Computed values

Compound  Symmetry  Theory  Result
LaCaO₂  I4₁/amd  DFT (r2SCAN)  density 5.62 g/cm³; energy above competing phases 120 meV/atom; cohesive energy 5.95 eV/atom; states at Fermi level 0.31 per eV per atom
ZrNi₃O₅  P2₁/c  r²SCAN+U  density 6.12 g/cm³; energy above competing phases 42 meV/atom